First-principles data

gaseous PbBr⁺, singlet, cation of: lead monobromide
functional: ωB97X-D3(BJ)
lead–bromine distance: 2.461 Å